Calculated properties

Compound & Symmetry & Case & Method & Result \\
\hline
low cristobalite (SiO$_2$) & - & uniaxial strain ∥ [001]: +3%, transverse dimensions constant & r2SCAN-L & strain-induced change in total energy 0.693 meV per atom; axial stress under uniaxial loading (tensile positive) 1.417 GPa \\
orthorhombic CdLi$_2$GeSe$_2$Te$_2$ & Fmm2, no. 42 & biaxially strained by -1% in the (010) plane & PET-OMat-S+D3(BJ) (machine-learned potential) & strain-induced change in total energy 0.822 meV per atom; average in-plane stress (tensile positive) -0.516 GPa \\